Simulation summary

When the (10-10) surface of HfN [P63/mmc] (5.4 Å film) is calculated with DFT-PBEsol, the density of states within about 0.2 eV of the Fermi energy is 0.337 states/eV per atom.
When a free-standing 2D crystal of 1T-TaSe2 (1-layer) is calculated with optB88-vdW, the density of states within about 0.2 eV of the Fermi energy is 0.622 states/eV per atom.
We ran DFT-PBE on WMo2Ge4Si2 [C2/m] and found that its density of states within about 0.2 eV of the Fermi energy is 0.161 states/eV per atom.
When ordered CoSi0.25Ge0.75 [Cm] is calculated with DFT-r2SCAN, the density of states within about 0.2 eV of the Fermi energy is 0.472 states/eV per atom.